| crystal | symmetry | system | functional | remark | substitution energy [eV] |
|---|---|---|---|---|---|
| monoclinic Ge5HfN8 | #6 | S on the N site (site 1 of 8), 1 out of 16 | r2SCAN meta-GGA | doubtful: it includes the strain energy of another functional's geometry | 2.42 |
| Ti2CN | R-3m | S substituting for N, 1 in 7 | SevenNet-l3i5 (machine-learned potential) | - | 1.50 |